{"formula": "V2N (divanadium nitride)", "sg": "P-31m", "case": "bound O–vacancy pair, with the vacancy on the V site,, O next to 5 V and 2 N", "xc": "PBEsol on rescaled r2SCAN geometries", "remark": "not checked against measurements", "interstitial O–vacancy binding energy without zero-point correction (positive = attractive) [eV]": 1.03, "vacancy trap binding energy for the oxygen interstitial (attraction positive, r2SCAN ZPVE included) [eV]": 1.02}